DFT results

SnW3Nb2 [Cmmm, orthorhombic] (on the lattice of V2W3Sn) was studied in DFT (r2SCAN), where its density of states within about 0.2 eV of the Fermi energy equals 0.502 states/eV per atom. Within DFT (r2SCAN), Cu3CoSc4 [P4/mmm, tetragonal] is found to have a density of states within about 0.2 eV of the Fermi energy of 0.644 states/eV per atom, a spin polarization near EF of 7.72 %, a GH of 47.80 GPa, a Hill-averaged Young's modulus of 123.0 GPa, an elastic stiffness coefficient c11 of 156.6 GPa and an elastic stiffness coefficient c12 of 63.62 GPa. Within DFT (PBEsol), Y2CuZn4Ga3 [P-4m2] (-2% biaxial strain in the (100) plane) (remark: doubtful) is found to have a density of states within about 0.2 eV of the Fermi energy of 0.334 states/eV per atom. Within rev-vdW-DF2, NiMnSeS [Pmm2, orthorhombic] (+2% uniaxial strain along [010], other dimensions held) is found to have a density of states within about 0.2 eV of the Fermi energy of 0.620 states/eV per atom, a ⟨vF⟩ of 2.780 10⁵ m/s, a strain energy per atom of 3.051 meV/atom and a uniaxial stress σ (positive in tension) of 2.907 GPa. Ni4VSi5 [P3m1, trigonal] was studied in DFT (r2SCAN), where its density of states within about 0.2 eV of the Fermi energy equals 0.421 states/eV per atom. Within DFT (PBEsol), Co4W3Ta2 [P-3m1, trigonal] (on the lattice of Ta2W3Mo4) is found to have a density of states within about 0.2 eV of the Fermi energy of 0.833 states/eV per atom, a spin polarization near EF of 10.59 % and a maximum local spin moment of 1.555 μ_B. Ag3W5 [Cmm2, orthorhombic] was studied in r²SCAN+SOC, where its density of states within about 0.2 eV of the Fermi energy equals 0.526 states/eV per atom. NiSiP2 [P-4m2, tetragonal] (+0.5% biaxial strain in the (001) plane) was studied in DFT (PBEsol), where its density of states within about 0.2 eV of the Fermi energy equals 0.407 states/eV per atom, its ⟨vF⟩ equals 5.176 10⁵ m/s, its strain energy per atom equals 0.353 meV/atom and its direction-averaged in-plane stress σip (positive for tension) equals 0.519 GPa. WTi2S4Se2 [P-6m2] was studied in optPBE-vdW, where its density of states within about 0.2 eV of the Fermi energy equals 0.442 states/eV per atom. HfSeTe [P3m1, trigonal] was studied in DFT (PBEsol), where its density of states within about 0.2 eV of the Fermi energy equals 0.187 states/eV per atom and its ⟨vF⟩ equals 3.480 10⁵ m/s. SrPtZn4 [P-6m2] was studied in DFT (PBEsol), where its density of states within about 0.2 eV of the Fermi energy equals 0.520 states/eV per atom. YPd4Cu2Si [R-3m] (+0.75% biaxial strain in the (0001) plane) was studied in DFT (LDA), where its density of states within about 0.2 eV of the Fermi energy equals 0.474 states/eV per atom. Within DFT (PBEsol), ZrBaN2 [R-3m, rhombohedral] is found to have a density of states within about 0.2 eV of the Fermi energy of 0.176 states/eV per atom and a ⟨vF⟩ of 2.825 10⁵ m/s. Cr4LuC4 [I4/m, tetragonal] was studied in vdW-DF2, where its density of states within about 0.2 eV of the Fermi energy equals 0.811 states/eV per atom. Within HLE17, L12 Rh3Ti (+1.8% shear strain between [110] and [001]) is found to have a density of states within about 0.2 eV of the Fermi energy of 0.996 states/eV per atom and a ⟨vF⟩ of 3.822 10⁵ m/s. purple plague (gold dialuminide) (+3% shear strain between [001] and [110]) was studied in AM05, where its density of states within about 0.2 eV of the Fermi energy equals 0.302 states/eV per atom and its ⟨vF⟩ equals 10.78 10⁵ m/s.